Calculated properties

gaseous Se(NH2)(NEtMe), name: amido(ethylmethylamido)selenium / binary-encounter-Bethe (BEB) theory on G0W0 levels//ωB97X-D3(BJ) (remark: not checked against measurements) / total electron-impact ionization cross section at 10 eV: 0.520 Å² / total electron-impact ionization cross section at 12 eV: 1.53 Å² / total electron-impact ionization cross section at 15 eV: 3.62 Å² / total electron-impact ionization cross section at 20 eV: 7.78 Å² / total electron-impact ionization cross section at 30 eV: 13.7 Å² / total electron-impact ionization cross section at 50 eV: 18.2 Å²
otherwise H-saturated Ge(001)-2×1 with one Si surface layer, band of the Si-H stretch of SiH bonded to two Ge (one mode per cell) at the reacting site after the step Cl* + H* → HCl(g) (with both atoms from the first of two neighbouring top atoms that aren't dimerised (SiH-Cl and SiH-H); each site atom also has an outer H), 2.6 nm² cell / r2SCAN+rVV10 (remark: not checked against measurements; the product may have lower forms) / infrared intensity (per cell, field normal to the surface): 17 km/mol
glassy In2O3, O atom (bonded to 3 In at 2.03 to 2.06 Å), defect-free, quenched sample 6 / r2SCAN with semicore states (remark: such values missed their lab check; a learned potential made the glass) / quadrupole coupling C_Q of ¹⁷O: 4.62 MHz
amorphous In-Ga-O with In:Ga = 1:2, O atom (bonded to 2 In and 1 Ga; 2.47 Å from the defect) at an O vacancy (charge 0; the missing O was bonded to 3 In and 1 Ga; nearest metals In at 1.7 Å, Ga at 2.1 Å, In at 2.3 Å, In at 2.4 Å and Ga at 3.0 Å) / LAK on r2SCAN geometries (remark: such values missed their lab check; a learned potential made the glass) / quadrupole coupling C_Q of ¹⁷O: 6.05 MHz
hydroxylated α-cristobalite SiO2(101) (single silanols, 4.9 OH/nm²), band of the Si-O stretch of OH bonded to Si (mixed with the bend of OH bonded to Si; motion of the slab's own bonds; 8 modes per cell) at the reacting site after the step O-SiMe3* + AlCl3 → O-AlCl2* + SiMe3Cl (earlier: SiMe3(NMe2) binds at O-H and loses NMe2 as HNMe2), 1.6 nm² cell / rev-vdW-DF2 (remark: the product may have lower forms) / mean length of the stretching bonds: 1.640 Å
AlClI3 on Al/Cu-terminated θ-CuAl2(101) / rev-vdW-DF2 (remark: some starts fell apart, so it may be short-lived) / net Bader charge on the adsorbate: -0.60 e / work function change on adsorption (one adsorbate per 1.41 nm²): 0.44 eV / highest harmonic wavenumber of the adsorbate: 520 cm-1
molybdenum (Im-3m), periodically ordered alloy containing 1 Ru_Mo per 16 Mo lattice sites, neutral Mo15Ru cell of symmetry Pm-3m, in tension along [100], other stresses relaxed / r2SCAN meta-GGA (remark: not checked against measurements; earlier instabilities weren't tested) / ideal tensile strength (first peak of the true stress): 27.9 GPa / engineering tensile strain at the peak stress: 12.5 % / change in the ideal tensile strength from the pure host's: -11.5 %
NiSi2 (Fm-3m), Bi migration by the vacancy mechanism, on Si's site, paired with a vacancy of Si, rich limits set by the pure elements or spontaneous vacancies, ignoring other compounds / PBEsol on r2SCAN geometries (remark: the same calculation in r2SCAN missed its lab check; an upper bound; diffusion in real samples may be far faster) / activation energy of diffusion with equilibrium vacancies (Ni-rich): 0.62 eV / activation energy of diffusion with equilibrium vacancies (Si-rich): 1.30 eV
Si dangling bond (Ge, O, Si back bonds) near the interface in HfO2/SiO2/Si0.75Ge0.25(001) strained to match Si, 0.6 Å into the Si0.75Ge0.25 from interface 1, the upper (001) face of Si0.75Ge0.25 against SiO2, total charge 0, reaction: Si• + H2O → Si-OH + H / HSE06 hybrid DFT (remark: one path at one site in one model; the released atom ends up bonded, not free; an end point may not be fully relaxed; the path dips below its end; the products have a lower arrangement; not checked against measurements) / energy of the final state relative to the neutral dangling bond alone and H2O in the gas: -0.07 eV
monoclinic hafnium oxide, (Ti_Hf–Sn_Hf) defect complex, charge +1, spin 1/2, about C1 symmetry, nucleus: O with 1 Ti at 2.06 Å, 1 Hf at 2.23 Å and 1 Sn at 2.27 Å, with the most spin / HSE06 hybrid DFT / principal ¹⁷O hyperfine value (smallest in size): 74.6 MHz / principal ¹⁷O hyperfine value (middle in size): 75.8 MHz / principal ¹⁷O hyperfine value (largest in size): -294 MHz / core-polarization part of the isotropic ¹⁷O hyperfine coupling: 106 MHz
Ge4SeS3 (P-1), point defect Bi_S, an ordered alloy, on the 2i site with 3 Ge neighbours at a mean 2.43 Å / DD-RSH-CAM (remark: this charge state isn't settled) / distance from the Bi atom to its nearest neighbour, Ge (charge +2): 2.80 Å / displacement of the Bi atom from the lattice site (charge +2): 0.10 Å
GaN(10-10), with one OH on each top Ga and one H on each top N, after adsorbing 8.1 HCl per nm², 0.99 nm² cell / r2SCAN+rVV10 (remark: a rebuilt layer, which a real surface needn't reach) / mean Bader charge (added H bonded to 1 N): 0.41 e / mean H-N bond length (added H bonded to 1 N): 1.024 Å